| formula | symmetry | case | method | remark | relaxation volume (charge -1, Fermi level at the valence band top) [Å³] | relaxation volume (charge -1, Fermi level at the conduction band bottom) [Å³] | slope of the formation energy with tensile biaxial strain in the (001) plane (charge -1, Fermi level at the valence band top) [meV/%] | slope of the formation energy with tensile strain under uniaxial stress along [100] (charge -1, Fermi level at the valence band top) [meV/%] |
|---|---|---|---|---|---|---|---|---|
| 4H-silicon carbide | P63mc, No. 186 | aluminum-on-carbon substitution, minimum-energy configuration at every charge state | DD-r2SCAN | the same atoms are lower as another defect; not checked against measurements | 20.0 | 19.6 | -488 | -195 |